Computed values

Compound; Space group; Case; Theory; Remark; Energy of substitution [eV]
Sn₂Si₅Ge₇; P1, No. 1; point defect As_Ge (site 2 of 7), 1/14 substitution; PBEsol; doubtful; 0.30
SrBi₂O₄; R3̄m, No. 166; point defect Ge_Bi, 1/8 substitution; HSE06+D3(BJ); doubtful: it includes the strain energy of another functional's geometry; -1.65